| crystal | space group | case | functional | volume [Å^3/atom] |
|---|---|---|---|---|
| AgZnNbO4 | I-4, tetragonal | +1.5% biaxial strain in the (001) plane | HSE06 | 17 |